Calculated properties

wurtzite gallium(III) nitride, Cd–Si complex (Cd_Ga–Si_Ga) | r2SCAN | lowest energy found at a separation of 4.5 Å relative to the nearest-neighbor pair (charge state 0): 0.29 eV
trigonal germania (P3121), migration of the Na interstitial, α-quartz, charge state +1 | r2SCAN (remark: 1 of the search's elastic bands or relaxations gave no result, which could hide a lower path) | E_mig along [0 0 1]: 0.09 eV | upper-bound estimate of the three-dimensional migration energy barrier: 1.31 eV
KS2O3 (Cc), S vacancy, site 4a at 0.38 0.14 0.84 | HSE06 (remark: further charges may be stable) | (0/2−) CTL above the VBM: 3.83 eV | (0/2−) CTL below the CBM: 1.29 eV
zircon-type hafnium orthosilicate, P–P complex (P_Si–P_Si) | HSE06 | E_bind for (P_Si–P_Si)^{2+} formed from P_Si^{+} + P_Si^{+} (energy cost of separating the pair): -0.26 eV | E_bind for (P_Si–P_Si)^{0} formed from P_Si^{-} + P_Si^{+} (energy cost of separating the pair): 0.27 eV | E_bind for (P_Si–P_Si)^{2-} formed from P_Si^{-} + P_Si^{-} (energy cost of separating the pair): -0.34 eV
Ruddlesden–Popper Na2Gd2Ti3O10, (001) face, Na termination above O, from the bulk band edges | r2SCAN | EA: 2.41 eV
tetragonal ZrFe2Si2 (I4/mmm), (001) face, Si termination above 2 Fe | r2SCAN | work function: 4.56 eV
orthorhombic CsSmSiS4 (P212121), Sm on the Cs site (Sm_Cs) | r²SCAN+rVV10 with HSE06 band edges (remark: 4f levels left out) | (2+/+) CTL above the VBM: 2.42 eV | (2+/+) CTL below the CBM: 1.40 eV | (+/0) CTL above the VBM: 2.84 eV | (+/0) CTL below the CBM: 0.98 eV
C20H12Cd3N14S6 (P-1), (11-1) surface, ending in S over S and HS, from the bulk band edges | HSE06 | E_vac − E_VBM: 6.86 eV
orthorhombic yttrium oxyfluoride (Pnma), vacancy on the F sublattice (V_F) | r²SCAN with HSE06 band edges (remark: further charges may be stable) | (+/0) CTL above the VBM: 4.40 eV | (+/0) CTL below the CBM: 2.25 eV | (0/−) CTL above the VBM: 5.24 eV | (0/−) CTL below the CBM: 1.42 eV
rutile stannic oxide (P42/mnm), N–Sb complex (N_O–Sb_Sn) | HSE06 (remark: N_O–Sb_Sn(+6) may not be converged; the host may rearrange around N_O–Sb_Sn(+6)) | (6+/+) CTL above the VBM: 0.53 eV | (6+/+) CTL below the CBM: 2.31 eV
hexagonal Zr5GeSb3 (P63/mcm), (0001) face, Zr2Ge termination above Zr3Sb3 | r2SCAN | work function: 3.13 eV
beta-Na2CuP2O7, (100) face, Na termination above O, from the bulk band edges | r2SCAN | E_vac − E_VBM: 5.46 eV